{"compound": "CuMn2CrO6", "space_group": "P1", "method": "r²SCAN+U", "magnetization [T]": 1.06}
{"compound": "La2Ag3AuAl4", "space_group": "P-4m2", "method": "r²SCAN", "spectral extent of optical hyperbolicity [eV]": 0.00, "average interband contribution to Im(ε) in the 800–2500 nm range": 30}
{"compound": "C13H11ClN2O2", "space_group": "P-1", "method": "r²SCAN", "r²SCAN bandgap excluding SOC [eV]": 1.80}
{"compound": "MnAl5", "space_group": "P6322", "method": "r²SCAN", "Weiss temperature θ_W [K]": -852}
{"compound": "KPr(SeO4)2", "space_group": "P21/c", "method": "r²SCAN", "remark": "4f levels left out", "energy above the convex hull [meV per atom]": 0.0, "theoretical density [g/cc]": 4.30}
{"compound": "Y2Ni3ZnGa4", "space_group": "P-4m2", "method": "r²SCAN", "electric field gradient V_zz at Y [×10²¹ V/m²]": 4.21, "Y-site field-gradient asymmetry parameter": 0.22, "electric field gradient V_zz at Zn [×10²¹ V/m²]": -0.13, "Zn-site field-gradient asymmetry parameter": 0.00, "magnitude of e²qQ/h at the Zn site [MHz]": 0.381, "Zn NQR frequency ν_NQR (highest line) [MHz]": 0.114}
{"compound": "ZrBi2", "space_group": "C2/m", "method": "r²SCAN+rVV10", "ρ × λ (worst axis) [×10⁻¹⁶ Ω m²]": 50.2}
{"compound": "CsPrCdSe3", "space_group": "Cmcm", "method": "r²SCAN+rVV10", "remark": "4f levels left out", "band gap pressure coefficient [meV/GPa]": 25.9, "theoretical derivative of the band gap with respect to ln V [eV]": -0.61, "theoretical logarithmic volume derivative of the minimum direct bandgap [eV]": -0.61, "bulk modulus [GPa]": 23.4}
{"compound": "Y2ScPd2", "space_group": "P4/mbm", "method": "r²SCAN", "real part of the dielectric constant at a wavelength of 633 nm": -5.9, "imaginary permittivity ε″ at 633 nm": 16}
{"compound": "C20H14Br2O2", "space_group": "P-1", "method": "r²SCAN+rVV10", "C 2p orbital occupancy per atom": 2.7, "mean energy of the filled carbon 2p states measured from the valence band edge [eV]": -5.08, "H 1s orbital occupancy per atom": 0.7, "mean energy of the filled hydrogen 1s states measured from the valence band edge [eV]": -5.72, "O 2p orbital occupancy per atom": 4.3, "mean energy of the filled oxygen 2p states measured from the valence band edge [eV]": -5.05}
{"compound": "La11Fe4Ge6", "space_group": "C2/m", "method": "r²SCAN", "shortest Fe–Fe bond length [Å]": 2.41, "d_NN(Fe–Ge) [Å]": 2.62, "d_NN(La–Fe) [Å]": 2.98, "d_NN(La–Ge) [Å]": 3.13}
{"compound": "Au5Sn2Sb2", "space_group": "C2/m", "method": "r²SCAN+rVV10", "ρ × λ (worst axis) [×10⁻¹⁶ Ω m²]": 28.0}
{"compound": "KNaHfBr6", "space_group": "P-31c", "method": "r²SCAN+rVV10", "average Bader charge of K [e]": 0.86, "average Bader charge of Na [e]": 0.87, "average Bader charge of Hf [e]": 2.35, "average Bader charge of Br [e]": -0.68}
{"compound": "Pt9InSb2", "space_group": "P4/mmm", "method": "r²SCAN", "unscreened Drude plasma frequency ħω_p [eV]": 2.58, "unscreened plasma energy (minimum over polarisation directions) [eV]": 2.11, "lowest plasmon energy [eV]": 22.34, "solar absorptance at zero transmittance [%]": 44, "T_lum (film thickness 10 nm) [%]": 10, "spectral extent of optical hyperbolicity [eV]": 0.00}
{"compound": "AcAgHg", "space_group": "P-6m2", "method": "r²SCAN", "real part of the dielectric constant at a wavelength of 633 nm": -14, "imaginary permittivity ε″ at 633 nm": 13}
{"compound": "C2O2Cl4", "space_group": "P21/c", "method": "r²SCAN+rVV10", "energy above the convex hull [meV per atom]": 91, "E_coh per atom [eV/atom]": 3.92, "theoretical density [g/cc]": 2.07}
{"compound": "ErCuIn", "space_group": "P-62m", "method": "r²SCAN", "spectral position of the reflectivity minimum [nm]": 400, "R_min at the reflectivity dip [%]": 46}
{"compound": "CaZn2TeO6", "space_group": "R3", "method": "r²SCAN", "energy above the convex hull [meV per atom]": 67, "E_coh per atom [eV/atom]": 4.26, "theoretical density [g/cc]": 5.55, "ΔE_f with SOC [eV/atom]": -1.820}
{"compound": "TiRh2Al8", "space_group": "Immm", "method": "r²SCAN", "C44 [GPa]": 89.1, "C55 [GPa]": 116, "C66 [GPa]": 95.8}
{"compound": "Cs2La6N2Te7", "space_group": "C2/m", "method": "r²SCAN+rVV10", "mean Bader basin volume V_Bader of Cs [Å3]": 43.2, "mean Bader basin volume V_Bader of La [Å3]": 23.3, "mean Bader basin volume V_Bader of N [Å3]": 17.1, "mean Bader basin volume V_Bader of Te [Å3]": 53.3}
{"compound": "Zr5CoSb3", "space_group": "P63/mcm", "method": "r²SCAN", "magnitude of e²qQ/h at the Sb site [MHz]": 87.0, "Sb NQR frequency ν_NQR (highest line) [MHz]": 23.9}
{"compound": "Ta4Mo3Cr", "space_group": "P4/mmm", "method": "r²SCAN", "real part of the dielectric constant at a wavelength of 633 nm": -0.58, "imaginary permittivity ε″ at 633 nm": 18}
{"compound": "Sr2La2CuMnO8", "space_group": "C2/m", "method": "r²SCAN+U", "maximum sphere-projected spin moment [Bohr magnetons]": 2.57}
{"compound": "NaCrTiS4", "space_group": "Cm", "method": "r²SCAN", "magnitude of e²qQ/h at the Cr site [MHz]": 4.87, "Cr NQR frequency ν_NQR (highest line) [MHz]": 2.69, "electric field gradient V_zz at Ti [×10²¹ V/m²]": -1.63, "Ti-site field-gradient asymmetry parameter": 0.59, "magnitude of e²qQ/h at the Ti site [MHz]": 9.75, "Ti NQR frequency ν_NQR (highest line) [MHz]": 2.01}
{"compound": "C5H3Br2N", "space_group": "Pnma", "method": "HSE06", "theoretical band-gap energy [eV]": 4.52}
{"compound": "Pd2PtAu", "space_group": "R3m", "method": "r²SCAN", "formation enthalpy [eV/atom]": -0.02}
{"compound": "LaGaPo2", "space_group": "R-3m", "method": "HSE06", "theoretical smallest direct band-gap energy E_g,dir [eV]": 1.41, "theoretical E_g^SOC [eV]": 0.33, "theoretical spin-orbit-corrected direct band-gap energy [eV]": 1.02}
{"compound": "Mg14SnBi", "space_group": "Amm2", "method": "r²SCAN", "shortest Mg–Mg bond length [Å]": 3.13, "d_NN(Mg–Bi) [Å]": 3.15, "d_NN(Mg–Sn) [Å]": 3.16}
{"compound": "Hf4Rh7Sn6", "space_group": "Im-3m", "method": "r²SCAN", "Fermi-level density of states g(E_F) in the presence of SOC [per eV per atom]": 0.40}
{"compound": "LaIr5P2", "space_group": "Immm", "method": "r²SCAN", "N_5d(E_F) of La in states/(eV·La atom)": 0.42, "N_4f(E_F) of La in states/(eV·La atom)": 0.047, "N_5d(E_F) of Ir in states/(eV·Ir atom)": 0.41, "N_3p(E_F) of P in states/(eV·P atom)": 0.14}
{"compound": "Bi2CuRhO6", "space_group": "P21/c", "method": "r²SCAN", "abs(m_spin) on Cu (SOC) [Bohr magnetons]": 0.55, "abs(m_spin) on Rh (SOC) [Bohr magnetons]": 0.20}
{"compound": "MnCo2Al3", "space_group": "P4/mmm", "method": "r²SCAN", "mean Bader basin volume V_Bader of Mn [Å3]": 16.0, "mean Bader basin volume V_Bader of Co [Å3]": 18.4, "mean Bader basin volume V_Bader of Al [Å3]": 6.5}